DFT results

ligand-exchange equilibrium [Si(C₂O₄)(OH)₃]⁻ + C₂H₂O₄ ⇌ [Si(C₂O₄)₂(OH)(H₂O)]⁻ + H₂O in water, ligand, in any protonation state: oxalate; PBE0-D3(BJ)/SMD//B3LYP-D4 with no outer waters (remark: not checked against measurements, and ωB97M-V/SMD's mean absolute error on binding constants is 8.1 log units); logarithm of the equilibrium constant (log_10 K) at 25 °C: 3.2
the gas-phase dissociative electron attachment e⁻ + MoCl4(NEtMe) → MoCl3(NEtMe)⁻ + Cl; ωB97M-V//ωB97X-D3(BJ) (remark: not checked against measurements; far from the other functionals); reaction threshold energy from thermochemistry at 0 K: -0.03 eV
amorphous SiO2 with 4.1 OH per nm², reaction [C2H2N3]* + Hf(NMe2)4 → NMe2* + [C2H2N3]Hf(NMe2)3 (Hf(NMe2)4 = tetrakis(dimethylamido)hafnium) at a full inhibitor layer of 1,2,4-triazole (bound by triazole + OH* → C2H2N3* + H2O; 3.4 per nm²), 1.45 nm² cell, gas at 10 Pa; transition-state theory on ωB97M-V//r2SCAN+rVV10 (remark: not checked against measurements; from a constrained structure, not a true saddle; one patch of a glass that a learned potential made; the slab has a lower form; with estimated vibrations); Arrhenius activation energy at 250 °C, relative to the adsorbed state: 0.78 eV; base-10 logarithm of the unimolecular rate constant from the adsorbed state in s⁻¹ at 250 °C: 5.6; log10 k_r (reverse reaction, k_r in s⁻¹) at 250 °C: -1.2; log10 of the fraction of impinging molecules that react at 250 °C: -5.5
the reaction Mo(HCl)(NH)Cl* → Mo(NH)Cl* + HCl* on Mo/N-terminated β-Mo2N(001); rev-vdW-DF2 (remark: this method puts whole depositions too far uphill); reaction energy with each species adsorbed separately: -0.08 eV
tantalum monocarbide (Fm3̄m), Al diffusing by the vacancy mechanism, replacing tantalum, paired with a vacancy on the Ta sublattice, rich limits from elemental solids or vacancy formation energy falling to zero, secondary compounds ignored; r2SCAN meta-GGA (remark: this method missed its lab check; diffusion in real samples may be far faster); Ta-rich activation energy for diffusion via equilibrium vacancies: 7.69 eV; C-rich activation energy for diffusion via equilibrium vacancies: 7.06 eV
the gas-phase dissociative electron attachment e⁻ + SiH2(CO) → SiH(CO)⁻ + H; r2SCAN-D4//ωB97X-D3(BJ) (remark: not checked against measurements); reaction threshold energy from thermochemistry at 0 K: 1.33 eV
non-crystalline Al₂O₃ carrying 7.2 OH per nm² of surface, C atom (bonded to 3 H and Al; one of 2 alike) of intact adsorbed AlHMe2, surface coverage 0.90 nm⁻²; PBEsol ΔSCF on r2SCAN+rVV10 geometries (remark: its lab check passed, but had no case like this; one small patch, and a learned potential made the glass; the surface is metastable, as it has a lower form; a bond of the surface opens); C 1s core-electron binding energy (CEBE) from the adsorbate-free substrate's vacuum level on a scale anchored to one measured line: 288.27 eV
NH₂/NH-terminated a-Si₃N₄ (4.3 NH₂ nm⁻², 4.3 NH nm⁻²), C atom (bonded to 3 H and Al; one of 3 alike) of intact adsorbed AlMe3, surface coverage 0.86 nm⁻²; r2SCAN ΔSCF on r2SCAN+rVV10 geometries (remark: not checked against measurements; one small patch, and a learned potential made the glass; the surface is metastable, as it has a lower form); C 1s binding energy shift relative to C bonded to 3 H and Al in gas-phase trimethylaluminum: -2.44 eV; initial-state C 1s binding-energy shift vs. C bound to 3 H and Al in gas-phase trimethylaluminum: -1.14 eV; final-state (screening) part of the C 1s shift (relative to C bonded to 3 H and Al in gaseous AlMe3): -1.30 eV
the aqueous oxidation of the Si-Si bond of Si(OH)3-SiH3 (a cluster model of silicon) by H2O2, no further explicit waters, etchant at 1 mol/L, multistep oxidation; ωB97M-V/SMD//B3LYP-D4 (remark: this method missed its lab check); gas-phase electronic contribution to the activation free energy at 25 °C: 81.0 kJ/mol; solvation contribution to the Gibbs free energy of activation (implicit solvent, 25 °C): -4.6 kJ/mol; zero-point energy contribution to the Gibbs free energy of activation at 25 °C: 1.4 kJ/mol; thermal enthalpy part of the Gibbs energy barrier at 25 °C: -3.2 kJ/mol; activation entropy term −TΔS‡ at 25 °C: 47.1 kJ/mol
Si(100)-(2×1):H,NH₂ with one of each on every dimer and all NH₂ along the same edge of the row, surface N atom (bonded to 2 H and Si, and to Mo of the adsorbate; 0.1 Å above the adsorbate-free surface's top heavy atom; one of 2 alike) beside reacted MoO2Cl2 (split into Cl2MoO (on N) and O (on Si)), surface coverage 0.85 nm⁻²; r2SCAN on r2SCAN+rVV10 geometries (remark: other products may be lower); Bader charge on N in the ground state: -1.56 e; final-state partial charge on N from Bader analysis, including the charge of the core hole: -1.46 e; range of initial-state N 1s core-level shifts among like atoms (max − min): 0.13 eV
elementary step CH₃C(N)NC* + * → CH₃CN* + CN* on Ir(111); r2SCAN+rVV10//rev-vdW-DF2 (remark: the same calculation in rev-vdW-DF2 missed its lab check); energy barrier for the surface reaction from the adsorbed initial state: 0.95 eV
bimolecular gas-phase exchange Al(CH₃)₂Cl + Zn(C₂H₅)₂ → Al(C₂H₅)(CH₃)Cl + Zn(C₂H₅)(CH₃); collision-limit rate theory on r2SCAN-D4//ωB97X-D3(BJ) (remark: not checked against measurements; no saddle was found, and the real rate may be far lower); log10 of an upper limit on the rate constant (cm³ molecule⁻¹ s⁻¹) at 100 °C in the high-pressure limit: -9.6; log10 of an upper limit on the rate constant (cm³ molecule⁻¹ s⁻¹) at 200 °C in the high-pressure limit: -9.6; log10 of an upper limit on the rate constant (cm³ molecule⁻¹ s⁻¹) at 300 °C in the high-pressure limit: -9.6; log10 of an upper limit on the rate constant (cm³ molecule⁻¹ s⁻¹) at 400 °C in the high-pressure limit: -9.6
germanium (Fd3̄m), under uniaxial tension along [111], all other stress components relaxed; HSE06 on r2SCAN geometries (remark: the same calculation in r2SCAN missed its lab check; a rough estimate, from a coarse k-mesh); theoretical tensile strength (estimated at the strain of the r2SCAN stress peak): 15.1 GPa
wurtzite aluminium nitride, Bᵢ, +3 charge state, excluding phonon scattering by free carriers, isotropic average; HSE06 (partly with r2SCAN force constants) + T-matrix and Boltzmann transport (remark: the same calculation in r2SCAN missed its lab check on dopants that give free carriers; the defect's scattering is probably a little low; from a small supercell, whose images affect the defect strongly); 300 K lattice thermal conductivity at a defect density of 1E17 cm-3: 339 W/m-K; phononic thermal conductivity at 300 K with 1 × 10¹⁸ defects per cubic centimeter: 329 W/m-K; phononic thermal conductivity at 300 K with 1 × 10¹⁹ defects per cubic centimetre: 266 W/m-K; lattice heat conductivity for 1 × 10²⁰ defects per cubic centimetre at 300 K: 132 W/m-K; lattice thermal conductivity κ_L (300 K, 1e21 defects/cm³): 48.3 W/m-K
gaseous Mo(OH)⁻, quintet, anion of: hydroxomolybdenum; ωB97X-D3(BJ); q_Hirshfeld(Mo): -0.61 e; Hirshfeld partial charge of the OH fragment: -0.39 e; integrated spin density on the Mo atom (Hirshfeld partitioning): 3.89; Hirshfeld ρ_s(OH ligand): 0.11
alpha-gallium(III) nitride, Gaᵢ, charge +2, spin 1/2, about C3v symmetry, nucleus: N with 4 Ga at 1.94 to 1.95 Å, 4.91 Å from the atom with the most spin, mean of 3 alike; HSE06 hybrid DFT; ¹⁴N Fermi contact hyperfine constant: 3.91 MHz; ¹⁴N anisotropic hyperfine constant b (A∥ = a + 2b): 0.41 MHz; ¹⁴N NQCC: 0.18 MHz; asymmetry parameter η: 0.17; atomic spin population (Voronoi partitioning): 0.009 electrons; s contribution to the site's PAW-sphere spin magnetisation: 0.001 electrons
Si-doped InAs (F-43m, 6.25% of In sites substituted, 1.1×10²¹ cm⁻³), periodically repeated neutral impurity, at the pure host's r2SCAN+rVV10 lattice constants, SOC not included; r2SCAN meta-GGA (remark: not checked against measurements); calculated E_g (undoped host): 0.128 eV
elementary step CHCO* + * → CHC* + O* on Ni(111); harmonic transition-state theory on RPBE//rev-vdW-DF2; log10 k_fwd (s⁻¹) at 200 °C: -7.1; log10 k_fwd (s⁻¹) at 300 °C: -3.7; log10 k_fwd (s⁻¹) at 400 °C: -1.3; log10 of the reverse rate constant in s⁻¹ at 300 °C, per site at unit coverages: -2.3
polar orthorhombic (Pca21) ZrO₂ with Er on 6.25% of the cation sites and compensating vacancies on 1.56% of the O sites, coherently strained (001) film, +2% biaxial, disorder represented by one Zr₃₀Er₂O₆₃ quasirandom cell, single ferroelectric domain, 1-axis long, 3-axis parallel to the fluorite-referenced polarization; r2SCAN+rVV10 (remark: not checked against measurements); e33: -2.07 C/m2; e31: -2.61 C/m2; e32: -2.04 C/m2; e15: -0.47 C/m2; e24: 0.54 C/m2
clean RuAl(110) surface, surface Al atom (bonded to 6 Ru and 4 Al, and to Cl of the adsorbate; level with the adsorbate-free surface's top heavy atom) beside adsorbed atomic Cl, surface coverage 1.00 nm⁻²; PBEsol ΔSCF on r2SCAN+rVV10 geometries (remark: its lab check passed, but had no case like this; its calibration, in a metal, may not carry over); Al 2p3/2 BE (vs. E_F, one-point calibration to experiment): 72.32 eV
P_S–V_S complex with the vacancy across the layer in free-standing monolayer 2H-WS₂; dielectric-dependent range-separated hybrid r2SCAN (remark: such values missed their lab check); donor level (+/0) above E_v: 0.27 eV; donor level (+/0) below E_c: 2.66 eV; ε(+1/0) − E_vac: -6.16 eV; acceptor level (0/-) above E_v: 1.29 eV; acceptor level (0/-) below E_c: 1.64 eV; ε(0/-1) − E_vac: -5.14 eV
wurtzite Ga₀.₇₅Sc₀.₂₅N with 4.17% B on the cation sublattice, zero stress, single Ga₃₄Sc₁₂B₂N₄₈ SQS, monodomain state; r2SCAN+rVV10 (remark: not checked against measurements); e33: 1.46 C/m2; e31: -0.51 C/m2; e15: -0.24 C/m2; thin-film piezoelectric stress constant e31,f (clamped): -1.18 C/m2
gas-phase reaction TeHBr → Te + HBr; PBE0-D3(BJ) (remark: not checked against measurements; spin-orbit coupling is treated only roughly); ΔrH(298 K): 122.9 kJ/mol; entropy of reaction at 298 K and 1 bar: 97 J/(mol K)
elementary step Al(CH₃)ClF* → Al(CH₃)F* + Cl* at the Al/Rh-terminated (110) surface of RhAl; rev-vdW-DF2 (remark: this method puts whole depositions too far uphill); reaction energy with each species adsorbed separately: -0.05 eV